First-principles data

1. Mo$_{2}$S$_{3}$Se in C2/m: DFT-LDA calculated smallest direct gap 1.429 eV
2. HfTiC2 in R-3m: DFT-LDA formation energy -0.9 eV/atom
3. Ga5AlAs6 in P3m1, Zn substituting for Ga (site 3 of 5), 1 in 20: GGA-PBEsol (remark: doubtful) net spin moment of the cell 0.273 μB, largest spin moment on one atom 0.017 μB
4. orthorhombic zinc germanium dinitride, (100) slab, 11.0 Å thin film: GGA-PBE surface energy 1.5 J/m2
5. TiGeSi in Fdd2: GGA-PBEsol formation energy -0.6 eV/atom
6. In$_{2}$PBr in Pmn2$_{1}$: PET-OMat-S+D3(BJ) (machine-learned potential) shear modulus (Hill average) 11.30 GPa, Young's modulus (Hill average) 27.52 GPa, Poisson's ratio (Hill average) 0.218
7. AlGa$_{2}$ScO$_{6}$ in R3, neutral aluminum vacancy, periodic cell with 40 atoms: GGA-PBEsol net spin moment of the cell 3 μB, largest spin moment on one atom 0.335 μB
8. Zr4C3N in R-3m, (11-20) surface, 8.3 Å film: r2SCAN meta-GGA (remark: doubtful: it includes the strain energy of another functional's geometry) surface energy 3.3 J/m2
9. NiPd in R$\bar{3}$m, (10$\bar{1}$1) slab, 9.3 Å thin film: MACE-MPA-0 (machine-learned potential) surface energy 1.6 J/m2
10. HfZrSi2O8 in I-4m2, Al substituting for Si (site 2 of 2), 1 in 6: AM05 (remark: doubtful: it includes the strain energy of another functional's geometry) substitution energy 2.8 eV
11. Zr2Ti2CN3 in R3m, neutral Ti vacancy (next to 6 N), 32-atom cell: r2SCAN meta-GGA density of states within about 0.4 eV of the Fermi level 0.268 states/eV per atom
12. TiHfN$_{2}$ in P4/mmm, neutral nitrogen vacancy (next to 4 Hf and 2 Ti), periodic cell with 32 atoms: DFT-LDA mean outward shift of the defect site's first shell of neighbours 0.042 Å, largest shift of a host atom 0.073 Å
13. body-centered cubic vanadium metal: r2SCAN meta-GGA density of states within about 0.2 eV of the Fermi level 1.617 states/eV per atom, mean Fermi velocity 4.257 10⁵ m/s
14. CuCo$_{9}$ in Amm2, (010) slab, 18.8 Å thin film: DFT-LDA magnetic moment 1.5 μB/atom
15. FeB-type HfSi in Pnma, (100) surface, 10.3 Å film: r2SCAN meta-GGA density of states within about 0.2 eV of the Fermi level 0.446 states/eV per atom
16. Cd2PCl in R3m, neutral Cl vacancy, 28-atom cell, from the pure elements: PBE+D3 (remark: doubtful: it includes the strain energy of another functional's geometry) formation energy 2.5 eV
17. NbTaAsP in Imm2, (010) slab, 5.1 Å thin film: GGA-PBE work function 4.5 eV
18. L12 PtAu3 in Pm-3m, neutral Au-on-Pt antisite, 32-atom cell, Pt-rich: r2SCAN meta-GGA (remark: doubtful) formation energy -0.4 eV
19. Re$_{3}$Se$_{4}$Cl in P$\bar{1}$, ultrathin sheet, thickness 1 layer: HSE06@PBE ionization potential 6.7 eV
20. KO$_{3}$Cl phase II in R3m, neutral chlorine vacancy, periodic cell with 45 atoms: r2SCAN meta-GGA mean outward shift of the defect site's first shell of neighbours -0.447 Å, largest shift of a host atom 1.244 Å
21. Ag$_{3}$Mg in I4/mmm, (100) slab, 8.2 Å thin film: GGA-PBEsol mean distance to the nearest neighbour 2.841 Å, distance between the film's outermost nuclei 6.142 Å, shortest distance between two atoms 2.828 Å
22. 9R-zinc(II) sulfide in R3m, (11$\bar{2}$0) slab, 7.5 Å thin film: revTPSS ionization potential 6.1 eV [experiment: ZnS (phase not stated): ionisation energy 7.5 eV]
23. MoWSe$_{4}$ in C2/m, ultrathin sheet, thickness 1 layer: r2SCAN+rVV10 cleavage energy 0.4 J/m2
24. Be$_{3}$BaO$_{4}$ in P$\bar{6}$2c, neutral beryllium vacancy (4-fold site), periodic cell with 64 atoms: RPBE net spin moment of the cell 2 μB, largest spin moment on one atom 0.359 μB
25. δ′-NbN in P63/mmc, (10-10) surface, 10.3 Å film: PBE+D2 work function 3.7 eV [experiment: NbN (phase not stated): work function 3.92 eV]
26. LiHg3 in P63/mmc: MACE-MPA-0 (machine-learned potential) volume 23 Å³/atom
27. GaCaGeH in P3m1, (11$\bar{2}$0) slab, 10.4 Å thin film: GGA-PBE electron affinity 3.6 eV
28. GeSi$_{15}$ in Amm2: RPBE calculated widest gap near the Fermi level 0.596 eV, calculated gap between filled and empty levels 0.596 eV
29. Ti$_{2}$Hf$_{2}$C$_{3}$N in R$\bar{3}$m: GGA-PBEsol formation energy -1.2 eV/atom
30. Ni2In3 in P-3m1, (10-10) surface, 7.5 Å film: r2SCAN meta-GGA work function 4.4 eV
31. Rb3Cr2Cl9 in P63/mmc, neutral Cr interstitial, 28-atom cell: GGA-PBEsol net spin moment of the cell 18 μB, largest spin moment on one atom 3.521 μB
32. MoRu3 in Fm-3m: MACE-MPA-0 (machine-learned potential) volume 15 Å³/atom